{"formula": "monazite-type CaSO4", "xc": "GW (G0W0@r2SCAN)", "theoretical band gap [eV]": 9.77}
{"formula": "CuGa5", "sg": "P21/m", "xc": "r2SCAN", "theoretical band gap [eV]": 0.00}